* near-interface C dangling bond (Si3 backbonds) + SH, SiO2 on polar 4H-SiC, interface 2 (SiO2 on the carbon face, (000-1), of 4H-SiC), 1.0 Å into the 4H-SiC: r2SCAN (remark: one site in one model; the site was built around H, so may be tight; a lower structure may be missing; its depth differs with its charge; not checked against measurements) SH binding energy (positive = bound) vs. the free radical, charge state 0 before and after 0.99 eV, binding energy (positive if bound) relative to a free SH radical (Fermi level at the VBM of 4H-SiC) 0.99 eV, binding energy (positive if bound) relative to a free SH radical (Fermi level at mid-gap of 4H-SiC) 0.99 eV, binding energy (positive if bound) relative to a free SH radical (Fermi level at the CBM of 4H-SiC) -0.25 eV